First-principles data

AlSr2O3H (I4mm), at 3 GPa by r2SCAN => a-axis length 3.728 Å, cell length c 12.66 Å, ρ 4.739 g cm⁻³, mean nearest-neighbor separation 2.109 Å, minimum distance from H to its nearest neighbors 2.313 Å, maximum first-shell bond length around hydrogen 2.771 Å